Computed values

Compound; Symmetry; System; Functional; Remark; Result
MnNi2; -; (001) film, about 11 Å thick ({100} on the underlying cubic axes), with Co for the outermost Mn; BEEF-vdW; doubtful; density of states within about 0.2 eV of the Fermi level 1.100 states/eV per atom
orthorhombic PtPd2Cu; Cmcm, no. 63; (001) surface plane, 7.6-Å-thick slab; r2SCAN meta-GGA; doubtful; density of states within about 0.2 eV of the Fermi level 1.393 states/eV per atom
monoclinic Ti3V2N4; C2/m, no. 12; (001) surface plane, 12.4-Å-thick slab; DFT-LDA; -; density of states within about 0.2 eV of the Fermi level 0.650 states/eV per atom
orthorhombic Pt2Cu; Pnma, no. 62; (001) surface plane, 12.2-Å-thick slab; GGA-PBEsol; -; density of states within about 0.2 eV of the Fermi level 0.980 states/eV per atom
hexagonal SrPd2Ga; P63/mmc, no. 194; (10-10) surface plane, 3.8-Å-thick slab; SOGGA; -; density of states within about 0.2 eV of the Fermi level 0.564 states/eV per atom
GdRu4Sn6; I-42m; (100) surface, 10.2 Å film; HSE06 hybrid DFT; -; "density of states within about 0.2 eV of the Fermi level 0.338 states/eV per atom; spin polarisation near the Fermi level 6.14 %; largest spin moment on one atom 7.149 μB"
LaFeCN; P4/nmm; (100) surface, 9.0 Å film; r2SCAN+rVV10; -; density of states within about 0.2 eV of the Fermi level 0.426 states/eV per atom
WP2; C2/m; -; r2SCAN-L; -; density of states within about 0.2 eV of the Fermi level 0.310 states/eV per atom